Computed values

Crystal, Case, Method, Remark, Result
the aqueous cleavage of the Ga-N bond of Ga(OH)2(H2O)-NHGa(OH)2(H2O) (a cluster model of GaN) by HCl, "3 further explicit waters, etchant at 1 mol/L, its parts already together, a path on which the metal first binds the new group", r²SCAN-D4/SMD//B3LYP-D4, "this method missed its lab check; the metal has fewer neighbors than in many solids, so may react far more easily than its film; the metal may hold too few waters; ωB97M-V's barriers on metals are below measured ones; forms with a further bridge, which can be much lower, were left out", ΔG‡ at 25 °C (maximum rise in G from the reactants or any prior minimum) 54.2 kJ/mol; log10 of the reaction rate per bond in 1/s from the Eyring equation at 25 °C with the preassociated etchant complex at 1 M 3.3
the aqueous cleavage of the Ge-Si bond of Ge(SiH3)(OH)2-SiH3 (a cluster model of SiGe) by HF with H3O⁺, "3 further explicit waters, etchant at 1 mol/L, its parts already together, an alternative to the lowest path found, associative path", ωB97M-V/SMD//B3LYP-D4, this method missed its lab check; ωB97M-V's barriers for Ge and SiGe are far above those from measured etch rates, ΔG‡ at 25 °C (maximum rise in G from the reactants or any prior minimum) 167.5 kJ/mol
aqueous reaction of water with the SiGe model cluster SiH(GeH₃)(SiH₃)-GeH₃ that breaks the Si–Ge bond, "microsolvated by 3 additional waters, in pure water, associative channel", ωB97M-V/C-PCM//B3LYP-D4, "this method missed its lab check; rough, as its top isn't a saddle; ωB97M-V's barriers for Ge and SiGe are far above those from measured etch rates", ΔG‡ at 25 °C (maximum rise in G from the reactants or any prior minimum) 136.0 kJ/mol; per-bond log10 TST rate (rate in s⁻¹) in water alone at T = 25 °C -11.0
the aqueous cleavage of the Ge-H bond of GeH(SiH3)2-H (a cluster model of SiGe) by OH⁻, "3 further explicit waters, etchant at 1 mol/L, direct path with no adduct", ωB97M-V/C-PCM//B3LYP-D4, this method missed its lab check; ωB97M-V's barriers for Ge and SiGe are far above those from measured etch rates, ΔG‡ at 25 °C (maximum rise in G from the reactants or any prior minimum) 128.1 kJ/mol; log10(k_Eyring/s⁻¹) per bond at 25 °C with 1 mol/L etchant -9.6
wet-chemical oxidation of the Ge-H bond in a Ge(SiH₃)₂(OH)-H cluster representing SiGe by aqueous HO₂⁻, "concerted oxidation pathway, an alternative to the lowest one located, 3 additional explicit waters, etchant concentration 1 mol/L", ωB97M-V/SMD//B3LYP-D4, "this method missed its lab check; probably too high, as this functional overestimates saddles with a long O-O bond; ωB97M-V's barriers for Ge and SiGe are far above those from measured etch rates", ΔG‡ at 25 °C (maximum rise in G from the reactants or any prior minimum) 129.5 kJ/mol
splitting of Si(OH)₂F-OSi(OH)₃ (model cluster for SiO₂) at its Si–O bond by the HF₂⁻ anion together with the NH₄⁺ cation in aqueous medium, "3 additional explicit water molecules, 1 M preassociated etchant, associative pathway", LC-ωPBE-D3(BJ)/SMD//B3LYP-D4, this method missed its lab check, ΔG‡ at 25 °C (maximum rise in G from the reactants or any prior minimum) 50.1 kJ/mol; log10 of the reaction rate per bond in 1/s from the Eyring equation at 25 °C with the preassociated etchant complex at 1 M 4.0
attack of aqueous HF on Ge(SiH₃)₂F–H (molecular model of SiGe) with Ge–H bond rupture, "1 M etchant, 3 more waters treated explicitly, associative channel", r²SCAN-D4/SMD//B3LYP-D4, this method missed its lab check; ωB97M-V's barriers for Ge and SiGe are far above those from measured etch rates, ΔG‡ at 25 °C (maximum rise in G from the reactants or any prior minimum) 101.8 kJ/mol; log10(k_Eyring/s⁻¹) per bond at 25 °C with 1 mol/L etchant -5.0
"aqueous Ge(OGeH₃)(OH)₂-OGeH₃ + HF reaction (Ge–O cleavage, GeO₂ cluster model)", "1 M etchant, 3 more waters treated explicitly, associative channel", r²SCAN-D4/SMD//B3LYP-D4, this method missed its lab check, ΔG‡ at 25 °C (maximum rise in G from the reactants or any prior minimum) 31.9 kJ/mol; log10(k_Eyring/s⁻¹) per bond at 25 °C with 1 mol/L etchant 7.2
"aqueous reaction Si(CH₃)₃-OSiH₃ + H2O (Si–O cleavage, low-k organosilicate cluster model)", "neat H₂O, direct path not via an adduct, 3 added explicit H₂O", ωB97M-V/C-PCM//B3LYP-D4, this method missed its lab check, ΔG‡ at 25 °C (maximum rise in G from the reactants or any prior minimum) 162.3 kJ/mol; per-bond log10 TST rate (rate in s⁻¹) in water alone at T = 25 °C -15.6
the aqueous cleavage of the Si-N bond of Si(SiH3)(NH2)2-NHSiH3 (a cluster model of silicon-rich nitride) by HF with H3O⁺, "3 further explicit waters, etchant at 1 mol/L, its parts already together, associative path", ωB97M-V/SMD//B3LYP-D4, "this method missed its lab check; probably overstates the barrier, as another protonated group would leave first; ωB97M-V's Si-N barriers are far below those from measured etch rates", ΔG‡ at 25 °C (maximum rise in G from the reactants or any prior minimum) 35.4 kJ/mol; log10 of the reaction rate per bond in 1/s from the Eyring equation at 25 °C with the preassociated etchant complex at 1 M 6.6
the aqueous cleavage of the Si-B bond of SiH2(OH)-BH3⁻ (a cluster model of boron-doped silicon) by OH⁻, "3 further explicit waters, etchant at 1 mol/L, direct path with no adduct", ωB97M-V/C-PCM//B3LYP-D4, this method missed its lab check; continuum solvation is poor at so high a charge, ΔG‡ at 25 °C (maximum rise in G from the reactants or any prior minimum) 164.3 kJ/mol; log10(k_Eyring/s⁻¹) per bond at 25 °C with 1 mol/L etchant -16.0
breaking of the silicon–silicon bond in Si(SiH₃)(SnH₃)(OH)-SiH₃ (a molecular model of SiGeSn) by the F⁻ ion in water, "with 3 extra explicit water molecules and 1 M etchant, via an associative route other than the lowest route identified", ωB97M-V/C-PCM//B3LYP-D4, this method missed its lab check, ΔG‡ at 25 °C (maximum rise in G from the reactants or any prior minimum) 62.1 kJ/mol
"SiF₃–CH₃ + HF₂⁻(aq) (Si–C cleavage, low-k SiCOH cluster model)", "1 M etchant, 3 more waters treated explicitly, associative channel", PBE0-D3(BJ)/SMD//B3LYP-D4, this method missed its lab check, ΔG‡ at 25 °C (maximum rise in G from the reactants or any prior minimum) 116.6 kJ/mol; log10(k_Eyring/s⁻¹) per bond at 25 °C with 1 mol/L etchant -7.6
the aqueous oxidation of the Ge-H bond of GeF3-H by peracetic acid, "3 further explicit waters, etchant at 1 mol/L, multistep oxidation", ωB97M-V/SMD//B3LYP-D4, "this method missed its lab check; probably too high, as this functional overestimates saddles with a long O-O bond; ωB97M-V's barriers for Ge and SiGe are far above those from measured etch rates", ΔG‡ at 25 °C (maximum rise in G from the reactants or any prior minimum) 108.2 kJ/mol; log10(k_Eyring/s⁻¹) per bond at 25 °C with 1 mol/L etchant -6.2; log10 of the dilute-limit bimolecular TST rate constant per bond in M⁻¹ s⁻¹ at 25 °C -6.2
aqueous cleavage of the Si-O bond of Si(CH(CH3)2)(OH)2-OSiH3 (a cluster model of a low-k film or a silane's monolayer) by HF2⁻, "1 M etchant, 3 more waters treated explicitly, associative channel", ωB97M-V/SMD//B3LYP-D4, this method missed its lab check, ΔG‡ at 25 °C (maximum rise in G from the reactants or any prior minimum) 62.4 kJ/mol; log10(k_Eyring/s⁻¹) per bond at 25 °C with 1 mol/L etchant 1.9; log10 of the dilute-limit bimolecular TST rate constant per bond in M⁻¹ s⁻¹ at 25 °C 1.9
aqueous cleavage of the B-N bond of B(OH)2-NHB(NH2)2 (a cluster model of boron nitride) by F⁻, "with 3 extra explicit water molecules and 1 M etchant, via an associative route other than the lowest route identified", ωB97M-V/SMD//B3LYP-D4, this method missed its lab check, ΔG‡ at 25 °C (maximum rise in G from the reactants or any prior minimum) 82.3 kJ/mol